Calculated properties

crystal & space group & system & theory & remark & result \\
\hline
TiVRh2 & P4/mmm & - & r²SCAN & - & D(E) averaged from about 0.4 eV below to about 0.4 eV above E$_F$ 1.223 states/eV per atom; ΔH$_{mix}$ relative to TiRh (P4/mmm) and VRh (P4/mmm) 49.23 meV atom⁻¹ \\
NbMoS$_2$Se$_2$ & Imm2, no. 44 & - & vdW-DF & - & D(E) averaged from about 0.4 eV below to about 0.4 eV above E$_F$ 0.379 states/eV per atom \\
LaHf$_2$Pd$_9$ & P4/mmm, no. 123 & substitutional Pt on the Pd site (PtPd) (site 1 of 4), 1 in 18 & r²SCAN & - & D(E) averaged from about 0.4 eV below to about 0.4 eV above E$_F$ 0.125 states/eV per atom \\
Nb$_2$CuC MAX phase & - & - & r2SCAN+SOC & - & D(E) averaged from about 0.4 eV below to about 0.4 eV above E$_F$ 0.622 states/eV per atom \\
SrLa$_2$AlO & P2/m, no. 10 & substitutional N on the O site (NO), 1 in 6 & HSE06 & - & D(E) averaged from about 0.4 eV below to about 0.4 eV above E$_F$ 0.349 states/eV per atom \\
LaSc$_2$Zn & P4/mmm, no. 123 & - & optPBE-vdW & - & D(E) averaged from about 0.4 eV below to about 0.4 eV above E$_F$ 1.308 states/eV per atom \\
Mg$_3$Pt$_3$Zn$_2$ & P6$_3$/mcm, no. 193 & substitutional Hg on the Zn site (HgZn), 1 in 8 & HSE06 & - & D(E) averaged from about 0.4 eV below to about 0.4 eV above E$_F$ 0.289 states/eV per atom \\
La$_2$ScPt$_3$Si$_4$ & P$\bar{4}$m2, no. 115 & neutral Sc on the Pt site (ScPt) (4-fold site), 30-atom cell & r²SCAN & - & D(E) averaged from about 0.4 eV below to about 0.4 eV above E$_F$ 0.374 states/eV per atom \\
ordered NbWS$_{2.5}$Te$_{1.5}$ & P3m1, no. 156 & neutral S on the Te site (STe) (site 2 of 3), 36-atom cell & MS-PBEl & - & D(E) averaged from about 0.4 eV below to about 0.4 eV above E$_F$ 0.439 states/eV per atom \\
tricopper silicide & Pmmn, no. 59 & neutral Cu vacancy (VCu) (site 2 of 2), 32-atom cell & LDA & - & D(E) averaged from about 0.4 eV below to about 0.4 eV above E$_F$ 0.274 states/eV per atom \\
NbWIrO9 & P3 & neutral O interstitial, 36-atom cell & PBEsol & - & D(E) averaged from about 0.4 eV below to about 0.4 eV above E$_F$ 0.332 states/eV per atom \\
V$_2$CGe & R3m, no. 160 & neutral C vacancy (Vac$_\text{C}$), 28-atom cell & r²SCAN & - & D(E) averaged from about 0.4 eV below to about 0.4 eV above E$_F$ 0.600 states/eV per atom \\
RuIrCu$_2$Al$_8$ & P422, no. 89 & substitutional Co on the Cu site (CoCu) (next to 8 Al and 2 Ru), 1 in 8 & MS1 & - & D(E) averaged from about 0.4 eV below to about 0.4 eV above E$_F$ 0.424 states/eV per atom \\
SnMoTe$_4$ & P$\bar{6}$m2, no. 187 & - & rVV10 & doubtful & D(E) averaged from about 0.4 eV below to about 0.4 eV above E$_F$ 0.433 states/eV per atom \\
LaRh$_6$Se$_8$ & R$\bar{3}$, no. 148 & substitutional B on the Se site (BSe) (3-fold site), 1 in 16 & HSE12 & - & D(E) averaged from about 0.4 eV below to about 0.4 eV above E$_F$ 0.303 states/eV per atom \\
MgHfRhGa & F$\bar{4}$3m, no. 216 & - & WC & - & D(E) averaged from about 0.4 eV below to about 0.4 eV above E$_F$ 0.449 states/eV per atom \\
W2RuAl5 & P4/mmm & Sn substituting for Al (next to 8 Al and 4 W), 1 in 20 & HSE06 & - & D(E) averaged from about 0.4 eV below to about 0.4 eV above E$_F$ 0.418 states/eV per atom \\
HfPtTe4 & P-3m1 & neutral Pt vacancy, 24-atom cell & HISS & - & D(E) averaged from about 0.4 eV below to about 0.4 eV above E$_F$ 0.167 states/eV per atom \\
GeBi$_3$O$_7$ & C222$_1$, no. 20 & - & MVS & - & D(E) averaged from about 0.4 eV below to about 0.4 eV above E$_F$ 0.262 states/eV per atom \\
Zr$_4$CuGa & P4/mcc, no. 124 & - & HSEsol & - & D(E) averaged from about 0.4 eV below to about 0.4 eV above E$_F$ 0.953 states/eV per atom \\
lanthanum cobalt manganite & R$\bar{3}$, no. 148 & substitutional Al on the Mn site (AlMn), 1 in 4 & HSE06 & doubtful: the cell isn't fully relaxed & D(E) averaged from about 0.4 eV below to about 0.4 eV above E$_F$ 0.000 states/eV per atom; total magnetization of the cell 22 μ_B; largest local magnetic moment (spin contribution) 3.122 μ_B \\
Hf$_3$V$_8$Mo & Cm, no. 8 & neutral Hf vacancy (Vac$_\text{Hf}$) (next to 3 Hf, 1 Mo and 12 V), 36-atom cell & HSE06 & - & D(E) averaged from about 0.4 eV below to about 0.4 eV above E$_F$ 0.901 states/eV per atom \\
Si4C3Ge & Amm2 & neutral Si vacancy (next to 2 C), 32-atom cell & vdW-DF-cx & - & D(E) averaged from about 0.4 eV below to about 0.4 eV above E$_F$ 0.137 states/eV per atom \\
A15 Nb$_3$In & - & substitutional Mn on the In site (MnIn), 1 in 8 & r²SCAN & - & D(E) averaged from about 0.4 eV below to about 0.4 eV above E$_F$ 1.127 states/eV per atom \\
Ti$_7$C$_2$N$_5$ & R$\bar{3}$m, no. 166 & substitutional O on the N site (ON) (site 2 of 3), 6.67% O & PBEsol+U & - & D(E) averaged from about 0.4 eV below to about 0.4 eV above E$_F$ 0.328 states/eV per atom \\
CaIrPtSi$_2$ & Cmme, no. 67 & - & r²SCAN & - & D(E) averaged from about 0.4 eV below to about 0.4 eV above E$_F$ 0.344 states/eV per atom \\
Pa$_3$P$_4$ & I$\bar{4}$3d, no. 220 & neutral P vacancy (VP), 28-atom cell & PBEsol & - & D(E) averaged from about 0.4 eV below to about 0.4 eV above E$_F$ 1.427 states/eV per atom \\
Ba3Ga5 & P63/mmc & - & LDA & - & D(E) averaged from about 0.4 eV below to about 0.4 eV above E$_F$ 0.478 states/eV per atom \\
InGeGaTe3 & P3m1 & Zn substituting for Ga, 1 in 4 & r2SCAN+SOC & - & D(E) averaged from about 0.4 eV below to about 0.4 eV above E$_F$ 0.346 states/eV per atom \\
Y3Ru3Zn8 & C2/m & neutral Y vacancy (12-fold site), 28-atom cell & r²SCAN & - & D(E) averaged from about 0.4 eV below to about 0.4 eV above E$_F$ 0.602 states/eV per atom \\
ordered LaCuGe$_{0.5}$Sn$_{0.5}$ & P$\bar{6}$m2, no. 187 & substitutional Ga on the Ge site (GaGe), 1 in 4 & vdW-DF-cx & - & D(E) averaged from about 0.4 eV below to about 0.4 eV above E$_F$ 0.600 states/eV per atom \\
gamma-molybdenum monocarbide & - & substitutional Pd on the Mo site (PdMo), 1 in 18 & SOGGA & - & D(E) averaged from about 0.4 eV below to about 0.4 eV above E$_F$ 0.284 states/eV per atom \\